At the r2SCAN+D3(BJ) level, a sheet of 2H-SnS2 in P-3m1 (1 layer) shows an electron affinity of 5.18 eV. In experiments on SnS2 (P-3m1), the electron affinity is 4.16 eV (single crystal, 300 K, slight surface contamination, possible band bending, XPS and IPES). At the GGA-PBE level, a (1 1 1)-oriented bcc indium surface (4.3 Å thick film) shows a work function of 3.91 eV. Experimentally, In (tetragonal, I4/mmm) has a work function of 4.12 eV. At the PBE+D3(BJ) level, a sheet of Bi2Sb2SeTe5 in C2/m (2 layers) shows an electron affinity of 4.50 eV. According to GGA-PBEsol, a neutral Ta vacancy (V_Ta) in CaFe₄Ta in F4̄3m, No. 216 (supercell size: 24 atoms) has a mean outward shift of the defect site's first shell of neighbours of 0.021 Å and a largest shift of a host atom of 0.488 Å. At the rev-vdW-DF2 level, a sheet of BaF₈PbSn₂ in C2/m, No. 12 (2 ML) shows an electron affinity of 2.16 eV. According to GGA-PBEsol, a (112̄0)-oriented Pb₂SeTe surface in R3̄m, No. 166 (8.9 Å thick film) has an electron affinity of 3.88 eV. At the GGA-PBEsol level, a neutral Si vacancy (6-fold site) in GeSi5N8 in R-3m (28-atom cell) (remark: doubtful: the moment doesn't fit the electron count, so bands are partly filled on this k-mesh) shows a net spin moment of the cell of 0.610 μB and a largest spin moment on one atom of 0.078 μB. According to PBEsol+D3(BJ), CdS₂Zn in P3m1, No. 156 has a volume of 21.7 Å³ per atom. According to PET-MAD-S 1.6 (machine-learned potential), a (1 1 0)-oriented zincblende aluminum phosphide surface (7.8 Å thick film) has a surface energy of 0.98 J/m². At the rev-vdW-DF2 level, a neutral Mo-on-Se antisite in MoSSe in P-6m2 (24-atom cell) (remark: doubtful) shows a net spin moment of the cell of 2.002 μB and a largest spin moment on one atom of 1.482 μB. At the BLYP level, a neutral Se vacancy (site 4 of 5) in Cd3Zn3SSe5 in P3m1 (36-atom cell, from the pure elements) (remark: doubtful: it includes the strain energy of another functional's geometry) shows a defect formation energy of 0.76 eV. At the PET-OMat-S (machine-learned potential) level, As₃Li₄PZn₄ in P4̄3m, No. 215 shows a shear modulus (Hill average) of 49.78 GPa, a Young's modulus (Hill average) of 118.9 GPa, a highest zone-centre vibration of the computed cell of 372.9 cm⁻¹, an energy of mixing from LiZnP and LiZnAs in the F-43m structure of 3.432 meV/atom, a Poisson's ratio (Hill average) of 0.194 and a longitudinal speed of sound in a polycrystal of 5.473 km/s. According to r2SCAN+rVV10, InGaSe2 in P63mc has a hole mass (harmonic mean over directions) of 0.208 m_e. According to MACE-MPA-0 (machine-learned potential), a neutral Hg vacancy (V_Hg) in CaHg in Cmmm, No. 65 (biaxially strained by +1% in the (110) plane, supercell of 32 atoms, mercury-rich) has a defect formation energy of 1.24 eV. According to GGA-PBE, the (010) surface of TaNb in Cmme (9.4 Å film) has a surface energy of 2.23 J/m². According to r2SCAN+rVV10, the (100) surface of LaMnAs in P4/nmm (6.0 Å film) (remark: doubtful: it includes the strain energy of another functional's geometry) has a surface energy of 1.17 J/m².